Simulation summary

crystal  space group  case  theory  result
NaS2  I-42d  Br on S's site, site 16e at 0.03 0.25 0.3  r²SCAN with HSE06 band edges  (0/-1) charge transition level above the VBM 1.69 eV; (0/-1) charge transition level below the CBM 1.41 eV
SrMg2N2  P-3m1  O on N's site  r²SCAN with HSE06 band edges  (+1/0) charge transition level above the VBM 2.90 eV; (+1/0) charge transition level below the CBM 0.01 eV
anti-bixbyite Mg3P2  -  Cu(Mg) defect  HSE06 hybrid DFT  (+2/+1) charge transition level above the VBM 0.15 eV; (+2/+1) charge transition level below the CBM 2.09 eV; (+1/0) charge transition level above the VBM 0.21 eV; (+1/0) charge transition level below the CBM 2.03 eV; (0/-1) charge transition level above the VBM 0.62 eV; (0/-1) charge transition level below the CBM 1.62 eV
Zn2SeS  P-4m2  F(Se) defect  DD-RSH-CAM  (+1/-1) charge transition level above the VBM 2.52 eV; (+1/-1) charge transition level below the CBM 0.86 eV